Computed values

KClO2 (Cmcm) / r2SCAN / elastic shear modulus 9 GPa / Young modulus 25 GPa